hexagonal La2O3 (space group P-3m1), interstitial Si by HSE → distance from the Si atom to its nearest neighbour, O (charge +4) 1.62 Å, distance from the Si atom to its nearest neighbour, O (charge +2) 1.70 Å, distance from the Si atom to its nearest neighbour, O (charge 0) 1.75 Å
HfZrO4 (hafnium zirconate) (space group P21), O-site Si, ordered alloy, lattice site 2a, coordination shell Zr ×2, Hf ×1, O ×1 at avg. 2.21 Å by DD-RSH-CAM → distance from the Si atom to its nearest neighbour, O (charge 0) 1.77 Å, displacement of the Si atom from the lattice site (charge 0) 0.94 Å, distance from the Si atom to its nearest neighbour, Zr (charge -2) 2.41 Å, displacement of the Si atom from the lattice site (charge -2) 0.80 Å
monoclinic ZrO2 (space group P21/c), Si on O's site, on the 4e site with 3 Zr + 1 O neighbours at a mean 2.21 Å by HSE → distance from the Si atom to its nearest neighbour, O (charge +6) 1.61 Å, displacement of the Si atom from the lattice site (charge +6) 2.52 Å, distance from the Si atom to its nearest neighbour, O (charge +4) 1.66 Å, displacement of the Si atom from the lattice site (charge +4) 1.36 Å, distance from the Si atom to its nearest neighbour, O (charge +2) 1.71 Å, displacement of the Si atom from the lattice site (charge +2) 1.39 Å
ferroelectric LiNbO3 (space group R3c), Si on O's site by HSE → distance from the Si atom to its nearest neighbour, O (charge +1) 1.68 Å, displacement of the Si atom from the lattice site (charge +1) 1.09 Å, distance from the Si atom to its nearest neighbour, O (charge -1) 1.69 Å, displacement of the Si atom from the lattice site (charge -1) 0.76 Å, distance from the Si atom to its nearest neighbour, O (charge -2) 1.74 Å, displacement of the Si atom from the lattice site (charge -2) 0.97 Å